First-principles data

MACE-MPA-0 (machine-learned potential) predicts that Y5Ru4Ni (P4/mmm) has a lowest optical phonon at the zone centre (negative if imaginary) of 41.69 cm⁻¹.

GGA-PBEsol predicts that La3PSe2 (C2/m) has a lowest optical phonon at the zone centre (negative if imaginary) of 80.45 cm⁻¹.

SevenNet-l3i5 (machine-learned potential) predicts that ordered Cs0.5Na2.5Bi (P3m1) (remark: doubtful: it relaxed to a cell whose proportions differ from the given one's by over 8%) has a lowest optical phonon at the zone centre (negative if imaginary) of 17.80 cm⁻¹.

PET-OMat-S (machine-learned potential) gives In2GaAs2Sb (P-3m1) a lowest optical phonon at the zone centre (negative if imaginary) of 44.52 cm⁻¹.